Simulation summary

Compound & Space group & Case & Method & Remark & Quadrupolar coupling constant of ⁹¹Zr [MHz] \\
\hline
monoclinic ZrO2 & P21/c & Nb on Zr's site next to interstitial F, charge -1, spin 1/2, about C1 symmetry, nucleus: Zr with 7 O at 2.06 to 2.24 Å, 3.42 Å from the atom with the most spin & r2SCAN on HSE06 geometries & not checked against measurements & -26.0 \\